Calculated properties

[ωB97M-V//ωB97X-D3(BJ)] gaseous SeCl(OiPr), name: chloro(isopropoxo)selenium (remark: not checked against measurements): vertical IE = 8.80 eV, VEA = 0.03 eV, adiabatic electron affinity = 1.68 eV, vertical detachment energy of the anion = 3.55 eV
[PW6B95-D3(BJ)//ωB97X-D3(BJ)] pre-reactive complex of MoO2Cl2 and H2O in their gas-phase addition to form MoO(OH)2Cl2, S = 0 (remark: not checked against measurements): H − H(separated reactants) at 298 K = -31.1 kJ/mol
[DD-r2SCAN] zinc-blende ZnSe (space group F-43m), interstitial H, in its lowest form at each charge (remark: not checked against measurements): relaxation volume at charge -1, Fermi level at the top of the valence band = 4.0 Å3, ΔV_rel (q = -1, E_F = E_C) = -7.3 Å3, lower bound over defect orientations of the formation energy change per unit tensile biaxial strain in the (001) plane, charge -1, Fermi level at VBM = -17 meV/%, maximum dE_f/dε over defect orientations for biaxial tensile strain in the (001) plane, q = -1, E_F at the VBM = -7 meV/%, lowest slope of formation energy vs. tensile strain among defect orientations, uniaxial stress along [110], charge -1, Fermi level at the valence band maximum = -17 meV/%, maximum strain derivative of the defect formation energy over orientations, uniaxial tension along [110], charge state -1, Fermi level at the VBM = 10 meV/%
[r2SCAN-D4//ωB97X-D3(BJ)] ion-pair production in the gas phase (e + NiCl2(C2H4) → NiCl(C2H4)⁺ + Cl⁻ + e) (remark: not checked against measurements): thermodynamic energy threshold E_thr at 0 K = 7.81 eV